## Ba₄SbCl₅ (space group Immm)
HSE06 hybrid DFT results
calculated least direct gap: 1.88 eV